B2GP-PLYP-D3(BJ)//ωB97X-D3(BJ) gives the gas-phase dissociative electron attachment e⁻ + tBuSH → CH3C(CH2)(CH3)SH⁻ (as loosely held pieces) + H (parent molecule: tert-butanethiol) (remark: not checked against measurements) a thermochemical threshold Eth(0 K) of 1.99 eV. B2GP-PLYP-D3(BJ)//ωB97X-D3(BJ) gives the gas-phase electron-impact dissociative ionization e + IrCl2(NH2) → IrCl(NH2)⁺ + Cl + 2e (remark: not checked against measurements) a thermochemical threshold Eth(0 K) of 12.03 eV. PBE0-D3(BJ)//ωB97X-D3(BJ) gives the gas-phase ion-pair formation e⁻ + GaMe3(OMe2) → GaMe2(OMe2)⁺ + CH3⁻ + e⁻ (remark: not checked against measurements) a thermochemical threshold Eth(0 K) of 8.16 eV. r2SCAN-D4//ωB97X-D3(BJ) gives the gas-phase ion-pair formation e⁻ + InMe(SiMe3) → InMe⁻ + SiMe3⁺ + e⁻ (remark: not checked against measurements) a thermochemical threshold Eth(0 K) of 7.09 eV. B2GP-PLYP-D3(BJ)//ωB97X-D3(BJ) predicts that the gas-phase dissociative electron attachment e⁻ + ZrCpBr → ZrBr⁻ + Cp (remark: not checked against measurements; spin-contaminated) has a thermochemical threshold Eth(0 K) of 4.09 eV. ωB97M-V//ωB97X-D3(BJ) predicts that dissociative electron ionisation of an isolated ReOF4 molecule giving neutral ReOF3, F⁺ and 2 outgoing electrons (remark: not checked against measurements) has a thermochemical threshold Eth(0 K) of 22.06 eV. r2SCAN-D4//ωB97X-D3(BJ) predicts that the gas-phase ion-pair formation e⁻ + Ti(NMe2) → Ti⁺ + NMe2⁻ + e⁻ (remark: not checked against measurements; a ground state's spin is unsure) has a thermochemical threshold Eth(0 K) of 9.19 eV. r2SCAN-D4//ωB97X-D3(BJ) gives the gas-phase DEA reaction CH2FI + e⁻ → CHFI + H⁻ (remark: not checked against measurements) a thermochemical threshold Eth(0 K) of 3.29 eV. ωB97M-V//ωB97X-D3(BJ) predicts that the gas-phase dissociative ionization e⁻ + MoO2Cl2(SMe2) → MoOCl2(SMe2) + O⁺ + 2 e⁻ (remark: not checked against measurements; a ground state's spin is unsure) has a thermochemical threshold Eth(0 K) of 18.96 eV. PBE0-D3(BJ)//ωB97X-D3(BJ) predicts that the gas-phase dissociative electron attachment e⁻ + GaMe2(CH2Ph) → GaMe(CH2Ph) + CH3⁻ (remark: not checked against measurements) has a thermochemical threshold Eth(0 K) of 3.15 eV. CCSD(T)//ωB97X-D3(BJ) gives fragmentation of a free Mo(C6H6) molecule into C6H6⁺ + Mo⁻ by inelastic electron scattering (remark: not checked against measurements; some of this molecule's thresholds have a large triples correction) a thermochemical threshold Eth(0 K) of 9.84 eV. r2SCAN-D4//ωB97X-D3(BJ) gives the gas-phase dissociative electron attachment e⁻ + InH2(OMe) → InH(OMe)⁻ + H (remark: not checked against measurements) a thermochemical threshold Eth(0 K) of 1.07 eV. r2SCAN-D4//ωB97X-D3(BJ) gives the gas-phase dissociative ionization e⁻ + Co(CO)2(NO)(CNMe) → Co(CO)2(NO)⁺ + CNMe + 2 e⁻ (CNMe: methyl isocyanide) (remark: not checked against measurements) a thermochemical threshold Eth(0 K) of 10.10 eV. B2GP-PLYP-D3(BJ)//ωB97X-D3(BJ) predicts that the gas-phase dissociative ionization e⁻ + GeH3(iPr) → GeH2(iPr) + H⁺ + 2 e⁻ (remark: not checked against measurements) has a thermochemical threshold Eth(0 K) of 17.10 eV. PBE0-D3(BJ)//ωB97X-D3(BJ) gives the reaction HfO(OH)2(g) + e⁻ → Hf(OH)2⁺(g) + O⁻(g) + e⁻ (remark: not checked against measurements) a thermochemical threshold Eth(0 K) of 11.91 eV. B2GP-PLYP-D3(BJ)//ωB97X-D3(BJ) gives the gas-phase electron-impact dissociative ionization e + WOS → WO⁺ + S + 2e (remark: not checked against measurements; a ground state's spin is unsure) a thermochemical threshold Eth(0 K) of 12.82 eV. CCSD(T)//ωB97X-D3(BJ) gives dissociative electron attachment to gas-phase CoF(NH2) forming NH2⁻ and CoF (remark: not checked against measurements; a ground state's spin is unsure) a thermochemical threshold Eth(0 K) of 2.98 eV. B2GP-PLYP-D3(BJ)//ωB97X-D3(BJ) gives the gas-phase dissociative electron attachment e⁻ + RhMeCl2 → RhCl2 + CH3⁻ (remark: not checked against measurements; a ground state's spin is unsure) a thermochemical threshold Eth(0 K) of 2.07 eV. r2SCAN-D4//ωB97X-D3(BJ) gives the gas-phase dissociative ionization e⁻ + WF5(OtBu) → WF4(OtBu)⁺ (as loosely held pieces) + F + 2 e⁻ (remark: not checked against measurements) a thermochemical threshold Eth(0 K) of 12.09 eV. r2SCAN-D4//ωB97X-D3(BJ) predicts that the gas-phase ion-pair formation e⁻ + HfCpH3 → HfH3⁺ + Cp⁻ + e⁻ (remark: not checked against measurements) has a thermochemical threshold Eth(0 K) of 10.54 eV. r2SCAN-D4//ωB97X-D3(BJ) gives the gas-phase dissociative electron attachment e⁻ + TaF3Cl2 → TaF3Cl + Cl⁻ (remark: not checked against measurements) a thermochemical threshold Eth(0 K) of 0.72 eV. r2SCAN-D4//ωB97X-D3(BJ) predicts that the gas-phase DEA reaction IrClBr + e⁻ → IrCl + Br⁻ (remark: not checked against measurements) has a thermochemical threshold Eth(0 K) of 0.36 eV. PBE0-D3(BJ)//ωB97X-D3(BJ) gives the gas-phase ion-pair formation e⁻ + SiOCl2 → SiOCl⁺ + Cl⁻ + e⁻ (remark: not checked against measurements) a thermochemical threshold Eth(0 K) of 10.16 eV. r2SCAN-D4//ωB97X-D3(BJ) gives the gas-phase dissociative electron attachment e⁻ + CF3CH2CHF2 → CHF2CH2 + CF3⁻ (parent molecule: 1,1,1,3,3-pentafluoropropane) (remark: not checked against measurements) a thermochemical threshold Eth(0 K) of 2.37 eV.